[ωB97M-V with measured sublimation enthalpies] the reaction MoF6(g) + 3 H2O(g) → Mo(s) + 3/2 O2(g) + 6 HF(g) (remark: this method missed its lab check): change in enthalpy on reaction, ΔH, at 298 K = 6.82 eV
[ωB97M-V with measured sublimation enthalpies] reaction Ir(C2H4)2(acac)(g) + 35/4 O2(g) → Ir(s) + 7 CO2(g) + 2 CO(g) + 4 H2(g) + 7/2 H2O(g), acac: acetylacetonate (remark: this method missed its lab check): change in enthalpy on reaction, ΔH, at 298 K = -36.13 eV